Computed values

Compound & System & Method & Remark & Initial-state Zn 1s core-level binding energy shift relative to the Zn average in the defect-free film [eV] & Initial-state Zn 1s core-level shift (CLS) from the same atom's binding energy in the pristine structure [eV] \\
\hline
InGaZnO$_4$ in the amorphous phase & Zn atom (bonded to 5 O; 3.82 Å from the defect) at an O vacancy (charge +2; the missing O was bonded to 3 In and 1 Ga; nearest metals In at 2.2 Å, Ga at 2.4 Å, In at 2.4 Å, In at 2.6 Å and Ga at 3.4 Å) & DFT (r2SCAN) & not checked against measurements; a learned potential made the glass; without the cell's charged background, about 0.2 eV higher per unit of positive charge; with the core hole its sign may differ & 0.21 & -0.04 \\